ML NbOF<sub>2</sub> (structure type: NbOI<sub>2</sub>), structural relaxation initialized in a polar state / HSE06 on r2SCAN+rVV10 geometries (remark: not checked against measurements; another form is lower than the polar one) / valence band maximum relative to the vacuum above (at X): -7.032 eV / conduction band minimum relative to the vacuum above (at Y): -5.574 eV
a 6-layer stack of BN in Ab Bc Ca Ab Ca Ab stacking, sites lettered from the bottom, anions in capitals / HSE06 on r2SCAN+rVV10 geometries (remark: not checked against measurements) / valence band maximum relative to the vacuum above (at K): -6.279 eV / share of the valence band maximum on layer 1 from the bottom: 100 % / share of the valence band maximum on layer 2 from the bottom: 0.00 % / share of the valence band maximum on layer 3 from the bottom: 0.00 % / share of the valence band maximum on layer 4 from the bottom: 0.00 % / share of the valence band maximum on layer 5 from the bottom: 0.00 %